Within r2SCAN, MgCoIrGa in F-43m is found to have a real part of the relative permittivity at 633 nm of -10 and an ε″(633 nm) of 24.

Within r2SCAN, monoclinic MnSiB in P21/m is found to have a real part of the relative permittivity at 633 nm of 20 and an ε″(633 nm) of 17.

Within r2SCAN, α-Ti in P63/mmc is found to have a real part of the relative permittivity at 633 nm of -1.1 and an ε″(633 nm) of 32.

Within r2SCAN, hexagonal IrZrSi in P-62m is found to have a real part of the relative permittivity at 633 nm of 13 and an ε″(633 nm) of 21.

Within r2SCAN, tetragonal SnIr4La2Si3 in P-4m2 is found to have a real part of the relative permittivity at 633 nm of 0.78 and an ε″(633 nm) of 15.

tetragonal CuPd6As in I4/mmm was studied in r2SCAN, where its real part of the relative permittivity at 633 nm equals -6.6 and its ε″(633 nm) equals 18.

Within r2SCAN, EuMgGa3 in I-4m2 is found to have a real part of the relative permittivity at 633 nm of 3.9 and an ε″(633 nm) of 23.

monoclinic GaNiLa4 in C2/c was studied in r2SCAN, where its real part of the relative permittivity at 633 nm equals -7.9 and its ε″(633 nm) equals 22.

cubic Zn4AgY in F-43m was studied in r2SCAN, where its real part of the relative permittivity at 633 nm equals -13 and its ε″(633 nm) equals 24.

Within r2SCAN+rVV10, Sr2InN in Cmcm is found to have a real part of the relative permittivity at 633 nm of 2.9 and an ε″(633 nm) of 11.

Within r2SCAN, Sr2InSn2 in C2/m is found to have a real part of the relative permittivity at 633 nm of 7.2 and an ε″(633 nm) of 19.

Within r2SCAN+rVV10, In3Se in Cmmm is found to have a real part of the relative permittivity at 633 nm of -6.0 and an ε″(633 nm) of 17.

tetragonal Al6GaAuLa2 in P4mm was studied in r2SCAN, where its real part of the relative permittivity at 633 nm equals -4.2 and its ε″(633 nm) equals 28.

tetragonal La9Sb5O5 in P4/n was studied in r2SCAN+rVV10, where its real part of the relative permittivity at 633 nm equals 11 and its ε″(633 nm) equals 5.0.

Within r2SCAN, orthorhombic Ga2Sc in Imma is found to have a real part of the relative permittivity at 633 nm of 7.1 and an ε″(633 nm) of 21.

orthorhombic Pt2RhCo in Cmmm was studied in r2SCAN, where its real part of the relative permittivity at 633 nm equals -22 and its ε″(633 nm) equals 28.

orthorhombic Zr7As2P2 in Imm2 was studied in r2SCAN, where its real part of the relative permittivity at 633 nm equals 0.69 and its ε″(633 nm) equals 17.

Within r2SCAN, cubic PtCo5S8 in F-43m is found to have a real part of the relative permittivity at 633 nm of 5.8 and an ε″(633 nm) of 16.

Within r2SCAN, tetragonal Sn2Hf2Sc2N in I4/mmm is found to have a real part of the relative permittivity at 633 nm of 6.2 and an ε″(633 nm) of 16.

tetragonal CdRu2Sc3 in P4/mmm was studied in r2SCAN, where its real part of the relative permittivity at 633 nm equals 2.3 and its ε″(633 nm) equals 13.

orthorhombic Ni6VNb in Pmm2 was studied in r2SCAN, where its real part of the relative permittivity at 633 nm equals 7.8 and its ε″(633 nm) equals 40.

Within r2SCAN, orthorhombic ZnNi3 in Cmmm is found to have a real part of the relative permittivity at 633 nm of -11 and an ε″(633 nm) of 19.

Within r2SCAN, orthorhombic RuNb4Ti4 in Fmmm is found to have a real part of the relative permittivity at 633 nm of -3.0 and an ε″(633 nm) of 23.

Within r2SCAN, orthorhombic ZnZr4C2 in Cmcm is found to have a real part of the relative permittivity at 633 nm of 3.4 and an ε″(633 nm) of 12.